Simulation summary

reorganized amorphous Ta<sub>2</sub>O<sub>5</sub> surface with OH termination after HCl adsorption to a coverage of 4.7 nm⁻², 1.27 nm² slab cell by r2SCAN+rVV10 (remark: a rebuilt layer, which a real surface needn't reach; from a provisional projection; one patch of a glass that a learned potential made; the starting surface has a lower form) → pre-modification mean ICOHP of the back bonds to Ta that survive, at surface O that becomes bonded to 1 added H -7.06 eV, ⟨ICOHP⟩ of intact O–Ta backbonds, after modification, surface O with 1 added H -5.11 eV